First-principles data

compound	symmetry	case	functional	remark	result
Sc2Zr2O7	C2/m	(110) surface, 10.6 Å film	HSE06	-	ionization potential 7.8 eV
ZnPd9Nb2	P4/mmm	neutral Pd antisite on the Nb site, 24-atom cell	r2SCAN	-	average outward movement of the atoms coordinating the defect site 0.021 Å; displacement d_max of the most displaced host atom 0.102 Å
Si2C	P2/m	-	LDA	-	mean density of states in a window of roughly ±0.4 eV centred on EF 0.116 states/eV per atom
CuMg3Sr	P2_1/m	-	HSE06	doubtful: it includes the strain energy of another functional's geometry	E_f 0.0 eV per atom